compound & system & functional & remark & result \\
\hline
amorphous InGaZnO4 & O atom (bonded to 2 Ga and 1 Zn; 3.06 Å from the defect) at interstitial H (charge -1; as H on metal; nearest metals Zn at 1.7 Å, Zn at 1.7 Å, In at 2.6 Å, Ga at 3.3 Å and Zn at 3.3 Å) & r²SCAN & such values missed their lab check; a learned potential made the glass; usually not the lowest form at this charge & nuclear quadrupole coupling constant C_Q of ¹⁷O 5.02 MHz; quadrupolar asymmetry parameter η$_Q$ 0.72 \\
amorphous indium gallium zinc oxide with an atomic ratio of In:Ga:Zn = 4:2:3 & O atom (bonded to 2 In and 2 Zn; 3.60 Å from the defect) at an O vacancy (charge 0; the missing O was bonded to 1 In, 1 Ga and 1 Zn; nearest metals Ga at 1.5 Å, In at 1.7 Å, Zn at 2.3 Å, In at 3.2 Å and Zn at 3.4 Å) & HSE06 on r²SCAN geometries & such values missed their lab check; a learned potential made the glass & nuclear quadrupole coupling constant C_Q of ¹⁷O 2.65 MHz \\
amorphous In-Ga-Zn oxide (In:Ga:Zn = 3:1:2) & O atom (bonded to 2 In and 2 Zn; 3.52 Å from the defect) at interstitial H (charge -1; as a hydroxyl; nearest metals Ga at 2.4 Å, In at 2.6 Å, In at 2.7 Å, Zn at 3.3 Å and In at 3.6 Å) & r²SCAN & such values missed their lab check; a learned potential made the glass; it may ionize in a larger cell; metals trap two of the electrons, and in HSE06 such forms are almost never as stable as charge +1 & nuclear quadrupole coupling constant C_Q of ¹⁷O 3.94 MHz; quadrupolar asymmetry parameter η$_Q$ 0.17 \\
amorphous Ga-Zn oxide (Ga:Zn = 1:5) & O atom (bonded to 4 Zn at 1.96 to 2.04 Å), defect-free, quenched sample 1 & LAK on r²SCAN geometries & such values missed their lab check; a learned potential made the glass & nuclear quadrupole coupling constant C_Q of ¹⁷O 1.96 MHz \\
amorphous indium gallium zinc oxide with an atomic ratio of In:Ga:Zn = 4:1:1 & O atom (bonded to 3 In and 1 Zn at 2.00 to 2.29 Å), defect-free quenched configuration #1 & LAK on r²SCAN geometries & such values missed their lab check; a learned potential made the glass & nuclear quadrupole coupling constant C_Q of ¹⁷O -1.96 MHz \\
amorphous In-Ga-Zn oxide (In:Ga:Zn = 1:3:6) & O atom (bonded to 2 In and 1 Zn; 3.69 Å from the defect) at an O vacancy (charge 0; the missing O was bonded to 1 In, 1 Ga and 1 Zn; nearest metals Ga at 1.7 Å, In at 1.8 Å, Zn at 2.5 Å, Zn at 3.3 Å and Zn at 3.5 Å) & LAK on r²SCAN geometries & such values missed their lab check; a learned potential made the glass & nuclear quadrupole coupling constant C_Q of ¹⁷O 4.28 MHz \\
amorphous indium gallium zinc oxide with an atomic ratio of In:Ga:Zn = 5:1:3 & O atom (bonded to 2 In and 1 Ga; 3.50 Å from the defect) at an O vacancy (charge +2; the missing O was bonded to 1 Ga and 2 Zn; nearest metals Zn at 2.4 Å, Zn at 2.5 Å, Ga at 2.7 Å, In at 2.9 Å and Ga at 3.4 Å) & r²SCAN & such values missed their lab check; a learned potential made the glass; the sign means little, as η is near 1 & nuclear quadrupole coupling constant C_Q of ¹⁷O -4.58 MHz; quadrupolar asymmetry parameter η$_Q$ 0.97 \\
amorphous indium gallium zinc oxide with an atomic ratio of In:Ga:Zn = 1:2:1 & O atom (bonded to 2 In, 1 Ga and 1 Zn; 3.95 Å from the defect) at interstitial H (charge -1; as a hydroxyl; nearest metals Zn at 2.3 Å, Ga at 2.4 Å, Zn at 2.9 Å, In at 2.9 Å and Ga at 3.0 Å) & HSE06 on r²SCAN geometries & such values missed their lab check; a learned potential made the glass; metals trap two of the electrons, and in HSE06 such forms are almost never as stable as charge +1; includes a lasting rearrangement of the glass & nuclear quadrupole coupling constant C_Q of ¹⁷O 3.52 MHz \\
amorphous indium gallium zinc oxide with an atomic ratio of In:Ga:Zn = 3:2:1 & O atom (bonded to 2 In and 1 Ga at 1.85 to 2.18 Å), defect-free quenched configuration #2 & r²SCAN with semicore states & such values missed their lab check; a learned potential made the glass & nuclear quadrupole coupling constant C_Q of ¹⁷O 5.45 MHz \\
amorphous ternary oxide containing indium and gallium in a mole ratio of 3 to 1 & O atom (bonded to 3 In and 1 Ga; to 2 In and 1 Ga without the defect; 3.63 Å from the defect) at interstitial H (charge +1; as a hydroxyl; nearest metals In at 2.5 Å, In at 2.7 Å, In at 2.7 Å, In at 2.9 Å and In at 3.0 Å) & LAK on r²SCAN geometries & such values missed their lab check; a learned potential made the glass; includes a lasting rearrangement of the glass & nuclear quadrupole coupling constant C_Q of ¹⁷O 3.98 MHz \\
amorphous indium gallium zinc oxide with an atomic ratio of In:Ga:Zn = 2:2:1 & O atom (bonded to 3 In and 1 Ga at 2.09 to 2.18 Å), defect-free quenched configuration #2 & HSE06 on r²SCAN geometries & such values missed their lab check; a learned potential made the glass & nuclear quadrupole coupling constant C_Q of ¹⁷O 1.61 MHz \\
amorphous indium gallium zinc oxide with an atomic ratio of In:Ga:Zn = 2:1:1 & O atom (bonded to 1 In, 1 Ga and 1 Zn at 1.83 to 2.11 Å), defect-free quenched configuration #7 & r²SCAN with semicore states & such values missed their lab check; a learned potential made the glass & nuclear quadrupole coupling constant C_Q of ¹⁷O 2.92 MHz \\
amorphous indium gallium zinc oxide with an atomic ratio of In:Ga:Zn = 5:1:6 & O atom (bonded to 1 In, 1 Ga and 1 Zn; 3.03 Å from the defect) at interstitial H (charge +1; as a hydroxyl; nearest metals Zn at 2.4 Å, Zn at 2.4 Å, In at 2.5 Å, Zn at 2.8 Å and In at 2.9 Å) & LAK on r²SCAN geometries & such values missed their lab check; a learned potential made the glass & nuclear quadrupole coupling constant C_Q of ¹⁷O 4.70 MHz \\
amorphous indium gallium zinc oxide with an atomic ratio of In:Ga:Zn = 1:3:2 & O atom (bonded to 3 In and 1 Ga; 3.92 Å from the defect) at an O vacancy (charge 0; the missing O was bonded to 1 In and 3 Ga; nearest metals Ga at 1.4 Å, Ga at 1.5 Å, Ga at 2.4 Å, In at 2.4 Å and Ga at 3.2 Å) & r²SCAN & such values missed their lab check; a learned potential made the glass & nuclear quadrupole coupling constant C_Q of ¹⁷O 2.83 MHz; quadrupolar asymmetry parameter η$_Q$ 0.79 \\